tetragonal TiAl3 (space group I4/mmm, no. 139), Li in solid solution, rich conditions defined by equilibrium with the elemental solids or by vacancy formation energies falling to zero, other intermetallic or compound phases disregarded
functional: RPBE on r2SCAN geometries
remark: the same calculation in r2SCAN missed its lab check; this route is in doubt
Q (V_Al mechanism, equilibrium, Ti-rich, from the most stable site): 2.63 eV
Q (V_Al mechanism, equilibrium, Al-rich, from the most stable site): 4.28 eV

cubic Al3Sc (space group Pm-3m, no. 221), Ga in solid solution, rich conditions defined by equilibrium with the elemental solids or by vacancy formation energies falling to zero, other intermetallic or compound phases disregarded
functional: optB86b-vdW on r2SCAN geometries
remark: the same calculation in r2SCAN missed its lab check
Q (V_Al mechanism, equilibrium, Al-rich, from the most stable site): 2.37 eV
Q (V_Al mechanism, equilibrium, Sc-rich, from the most stable site): 1.73 eV